Simulation summary

According to py-sc-fermi, on r²SCAN's energies with HSE06's band edges, the titanium tin oxide TiSn₂O₆ in P4₂/mnm, tetragonal has a Fermi energy EF above the valence band maximum at room temperature of 0.94 eV, a log10 of the free hole concentration in cm⁻³ at room temperature of 4.0 and a log10 of the dissolved acceptor concentration in cm⁻³ of 17.8.

At the py-sc-fermi, on r²SCAN's energies with HSE06's band edges level, ordered PbZr₀.₆Ti₀.₄O₃ in Cm, monoclinic shows a Fermi energy EF above the valence band maximum at room temperature of 0.99 eV, a log10 of the free hole concentration in cm⁻³ at room temperature of 2.9 and a log10 of the dissolved acceptor concentration in cm⁻³ of 19.1.